Computed values

Rh-Al compound RhAl [Pm-3m], V_Al–C complex, C coordinated by 1 Al and 4 Rh, vacancy formation energy included, C from CH4 releasing H2, removed Al referenced to elemental Al; r2SCAN+rVV10 on rescaled r2SCAN geometries (remark: not checked against measurements); solution energy without ZPE correction: 7.30 eV; E_sol incl. r2SCAN ZPE: 6.73 eV
interstitial Sb atom in organosilicate glass (SiCOH) with 25% CH2 bridges, charge state +2, EF at midgap, averaged over the lowest-energy site of each cell; r²SCAN (remark: not checked against measurements; the glass is a bond-switching model); solution energy referenced to bulk Sb: 6.02 eV; formation energy with μ_Sb set to the energy of an isolated Sb atom: 3.48 eV